## FeSi-type ruthenium monosilicide, tin on the silicon site
r2SCAN with HSE06 band edges results
remark: a further charge may be stable; this method missed its lab check
sole stable charge state: 0.00 e

## indium mononitride, aluminum on the indium site
DD-RSH-CAM results
remark: this method missed its lab check
sole stable charge state: 0.00 e